Computed values

r2SCAN+rVV10 gives an isolated Re adatom on Rh(100) (remark: the program warned about an electronic state) a nearest-neighbor Rh distance at the saddle point of the minimum-barrier hop of 2.24 Å, an adatom height at the transition state of the easiest hop, relative to the clean surface's outermost atom of 1.69 Å, a net Bader charge at the saddle point of the lowest-energy hopping path of 0.35 e and a size of the adatom's Hirshfeld spin moment at the activated state of the easiest hop of 1.79 μ_B.